C<sub>3</sub>Hf<sub>5</sub>P<sub>2</sub> [R-3m] by r2SCAN meta-GGA → density of states within about 0.2 eV of the Fermi level 0.276 states/eV per atom
B20 AlPt [P2<sub>1</sub>3] by MS2 → density of states within about 0.2 eV of the Fermi level 0.209 states/eV per atom
AuW<sub>2</sub> [I4/mmm] by DFT (PBEsol) → density of states within about 0.2 eV of the Fermi level 0.681 states/eV per atom, mean Fermi velocity 5.308 10⁵ m/s
Zr5N4 [R-3m], at 10 GPa by HLE17 → density of states within about 0.2 eV of the Fermi level 0.477 states/eV per atom
Pd2Ge [P63/mmc], on the lattice of Pd2Sn by r2SCAN meta-GGA → density of states within about 0.2 eV of the Fermi level 0.576 states/eV per atom
PdV<sub>4</sub> [Fmmm], P = 12 GPa by AM05 → density of states within about 0.2 eV of the Fermi level 1.149 states/eV per atom
Co<sub>2</sub>Ni<sub>4</sub>PdPt [Pmm2] by DFT-LDA → density of states within about 0.2 eV of the Fermi level 1.536 states/eV per atom, spin polarisation near the Fermi level -74.95 %, largest spin moment on one atom 1.767 μB
molybdenum diphosphide [Cmc2<sub>1</sub>], (001) plane strained biaxially by +0.8% by DFT (PBEsol) → density of states within about 0.2 eV of the Fermi level 0.172 states/eV per atom, energy relative to the unstrained cell 2.224 meV/atom, mean in-plane stress, positive in tension 3.042 GPa
bismuth oxytelluride [I4/mmm], (100)-plane biaxial strain: +2.4%, cell clamped out of plane by DFT (PBEsol) → density of states within about 0.2 eV of the Fermi level 0.065 states/eV per atom, energy relative to the unstrained cell 10.80 meV/atom, mean in-plane stress, positive in tension 3.686 GPa
Mo<sub>6</sub>Ta<sub>2</sub>W [C2/m] by HSE06 hybrid DFT → density of states within about 0.2 eV of the Fermi level 0.386 states/eV per atom
MoRu<sub>5</sub> [Cmmm], (001) plane strained biaxially by +2% by r2SCAN+rVV10 → density of states within about 0.2 eV of the Fermi level 1.050 states/eV per atom
GeMo<sub>3</sub>Si<sub>5</sub> [I4mm] by SCAN → density of states within about 0.2 eV of the Fermi level 0.069 states/eV per atom
Cd<sub>3</sub>Ga<sub>4</sub>PtSr<sub>2</sub> [P-4m2], in the unit cell of Sr<sub>2</sub>PtZn<sub>3</sub>Ga<sub>4</sub> by DFT (PBEsol) → density of states within about 0.2 eV of the Fermi level 0.418 states/eV per atom
CoCu<sub>6</sub>Ni [P-6m2] by DFT-LDA → density of states within about 0.2 eV of the Fermi level 0.602 states/eV per atom, largest spin moment on one atom 1.512 μB
NaGaTe2 [R-3m], on the lattice of NaScTe2 by DFT (PBEsol) (remark: doubtful) → density of states within about 0.2 eV of the Fermi level 0.349 states/eV per atom
AlNb<sub>6</sub>Sb [Pm-3], in the unit cell of Nb<sub>6</sub>AlGa by r2SCAN meta-GGA → density of states within about 0.2 eV of the Fermi level 1.246 states/eV per atom